Computed values

PET-OMat-S (machine-learned potential) gives Ni9Ga2Ge [P-3m1] a compression modulus of 183 GPa.

PBEsol gives Ir1 P4 Rh3 S4 [R3] a compression modulus of 192 GPa.

PET-MAD-S 1.6 (machine-learned potential) gives Al1 Hf2 Si2 [Immm] a compression modulus of 135 GPa.

PBEsol predicts that LiZrCu4 [F-43m] has a compression modulus of 125 GPa.

PBEsol gives In1 K5 O4 [P2/m] a compression modulus of 7 GPa.

PBEsol gives bcc V (initial structure: BCC) a compression modulus of 198 GPa. In experiments on it, the bulk modulus is 155 GPa (298 K).

PET-OMat-S (machine-learned potential) gives In1 Mg3 Pt2 [Pn-3m] a compression modulus of 76 GPa.

PET-OMAD-S (machine-learned potential) gives B6 Hf2 Y1 [P6/mmm] a compression modulus of 207 GPa.

PBEsol gives K4 Ni1 S8 Sb2 [P-1] a compression modulus of 13 GPa.

PBEsol predicts that CuAg3Br4 [P-43m] has a compression modulus of 41 GPa.

PET-MAD-S 1.6 (machine-learned potential) predicts that Al3 Bi3 In4 P4 [R3m] has a compression modulus of 54 GPa.

r2SCAN predicts that BaNbNO2 [P4mm] has a compression modulus of 107 GPa.

LDA gives B2 C2 Ca1 [Pnnm] a compression modulus of 135 GPa.

r2SCAN gives Ni2CuIn [P4/mmm] a compression modulus of 162 GPa.

PBEsol gives In1 N2 Sc1 [I4_1/amd] a compression modulus of 194 GPa.

rVV10 gives Br2 I1 Tl1 [C2/m] a compression modulus of 15 GPa.

PET-OMAD-S (machine-learned potential) predicts that Al2 Se4 Te1 [I4/m] has a compression modulus of 24 GPa.

PBEsol predicts that As1 Ga2 In2 Sb3 [P3m1] has a compression modulus of 48 GPa.

PBEsol gives Cd1 Pb2 Sn3 Te6 [C2/m] a compression modulus of 47 GPa.

Stillinger-Weber (force field) predicts that Cd4ZnS2Te3 [R3m] has a compression modulus of 49 GPa.

r2SCAN gives As1 Ba1 Cu1 [P-6m2] a compression modulus of 57 GPa.

MACE-MPA-0 (machine-learned potential) gives La1 Pd1 Pt2 Si2 [P-3m1] a compression modulus of 131 GPa.

PBEsol gives Al2 Ba3 O9 W1 [P-3m1] a compression modulus of 155 GPa.

PBEsol predicts that Bi1 Cu1 S1 Si1 [R3m] has a compression modulus of 59 GPa.

PET-MAD-S 1.6 (machine-learned potential) predicts that CaScP [P4/nmm] has a compression modulus of 67 GPa.

HSE06 gives Au1 Bi1 Sn1 [F-43m] a compression modulus of 70 GPa.

HSEsol predicts that CaLaPdZn2 [Imm2] has a compression modulus of 59 GPa.

PET-OMat-S (machine-learned potential) gives Ag1 Pd1 Sc1 [I4mm] a compression modulus of 98 GPa.

SevenNet-l3i5 (machine-learned potential) predicts that As1 Bi2 Se2 [C2/m] has a compression modulus of 19 GPa.

EAM (force field) predicts that TiCu3 [P4/mmm] (remark: doubtful: it relaxed to a cell whose proportions differ from the given one's by over 8%) has a compression modulus of 72 GPa.

SevenNet-l3i5 (machine-learned potential) predicts that N5 Nb2 Ta1 V2 [P3m1] has a compression modulus of 277 GPa.

r2SCAN predicts that As1 O2 Sc2 [I4/mmm] has a compression modulus of 97 GPa.